Simulation summary

Compound & Case & Theory & Remark & Result \\
\hline
W(NtBu)2(NMe2)2 adsorbed on α-cristobalite SiO2(101) with 4.9 single silanols per nm² & 0.61 intact molecules per nm² & rev-vdW-DF2//r²SCAN+rVV10 & the same calculation in r2SCAN+rVV10 missed its lab check & ΔE$_{ads}$ (negative means binding) -0.95 eV \\
surface-bound CH$_{3}$OH on aluminum-terminated Al$_{3}$Ti(110) & - & r²SCAN+rVV10//rev-vdW-DF2 & the same calculation in rev-vdW-DF2 missed its lab check & binding energy to the surface (negative if bound) -0.77 eV; formation energy w.r.t. CH$_{4}$(g) + H$_{2}$O(g) + H$_{2}$(g) 0.51 eV \\
ZrCl4 adsorbed on bare InP(110) & coverage 0.68 per nm², intact & ωB97M-V//r²SCAN+rVV10 & the same calculation in r2SCAN+rVV10 missed its lab check & ΔE$_{ads}$ (negative means binding) -1.60 eV \\
CH$_{2}$F$_{2}$ adsorbate on a hydroxylated TiO$_{2}$(001) anatase surface with a terminal OH coverage of 4.7 per nm² & 0.78 intact molecules per nm² & RPBE-D3//r²SCAN+rVV10 & not checked against measurements; the real surface's reconstruction is left out & ΔE$_{ads}$ (negative means binding) -0.30 eV \\